Computed values

At the r²SCAN level, Sr2NiRh3Ga4 (P-4m2) shows a field gradient Vzz (Sr) of 1.09 ×10²¹ V/m², a field gradient's asymmetry (Sr) of 0.72, a quadrupole coupling size (Sr) of 8.05 MHz, a highest NQR line (Sr) of 1.28 MHz, a field gradient Vzz (Ni) of 0.53 ×10²¹ V/m² and a field gradient's asymmetry (Ni) of 0.00.

At the r²SCAN level, YTaFe (P4/nmm) shows a field gradient Vzz (Fe) of 4.66 ×10²¹ V/m² and a field gradient's asymmetry (Fe) of 0.00.

According to r²SCAN+rVV10, Cs2Mg2S3 (C2/m) has a field gradient Vzz (Cs) of -10.1 ×10²¹ V/m², a field gradient's asymmetry (Cs) of 0.81, a quadrupole coupling size (Cs) of 0.834 MHz, a highest NQR line (Cs) of 0.166 MHz, a field gradient Vzz (Mg) of -0.92 ×10²¹ V/m² and a field gradient's asymmetry (Mg) of 0.94.

According to r²SCAN+U, BaAcCrO4 (I4mm) has a field gradient Vzz (Ba) of -1.60 ×10²¹ V/m², a field gradient's asymmetry (Ba) of 0.02, a quadrupole coupling size (Ba) of 9.16 MHz, a highest NQR line (Ba) of 4.58 MHz, a field gradient Vzz (Cr) of 1.19 ×10²¹ V/m² and a field gradient's asymmetry (Cr) of 0.02.